DFT results

Calculations on In6PAs3Sb2 (space group P3m1) with PET-OMat-S (machine-learned potential) yield a bulk modulus of 43 GPa.

With GGA-PBEsol, we obtain for Sr2CaS3 (space group P-3m1) a bulk modulus of 56 GPa.

With PET-OMAD-S (machine-learned potential), we obtain for TlMg$_3$N (space group Pm$\bar{3}$m) a bulk modulus of 73 GPa.

Calculations on Ga$_2$Cu$_2$ZrY (space group P$\bar{6}$m2) with GGA-PBEsol yield a bulk modulus of 105 GPa.

Calculations on MgAgCu2 (space group I-4m2) with PET-OMAD-S (machine-learned potential) yield a bulk modulus of 100 GPa.

Calculations on Co$_2$Al$_3$ (space group P$\bar{3}$m1) with HSE yield a bulk modulus of 156 GPa.

With HSE, we obtain for Tl$_2$RbKO$_2$ (space group Cm) a bulk modulus of 21 GPa.

With SevenNet-0 (machine-learned potential), we obtain for BeRb$_2$O$_2$ (space group Ibam) a bulk modulus of 25 GPa.

With HSE, we obtain for ScYLa$_2$O$_6$ (space group R3) a bulk modulus of 133 GPa.

Calculations on YAgO (space group P4/nmm) with GGA-PBEsol yield a bulk modulus of 79 GPa.

Calculations on TaAu (space group Pmmn) with MACE-MPA-0 (machine-learned potential) (remark: doubtful: it relaxed to a cell whose proportions differ from the given one's by over 8%) yield a bulk modulus of 203 GPa.

Calculations on AuCaSr$_2$ (space group P4mm) with GGA-PBEsol yield a bulk modulus of 24 GPa.

With GGA-PBEsol, we obtain for HgK$_2$SiS$_2$Se$_2$ (space group C2) a bulk modulus of 31 GPa.

Calculations on NbTaP$_2$ (space group Pmm2) with GGA-PBEsol yield a bulk modulus of 211 GPa.

Calculations on VSi$_4$C$_5$ (space group P3m1) with GGA-PBEsol yield a bulk modulus of 215 GPa.

With PET-OMat-S+D3(BJ) (machine-learned potential), we obtain for vacancy-ordered double perovskite ZrCs$_2$Br$_6$ a bulk modulus of 14 GPa.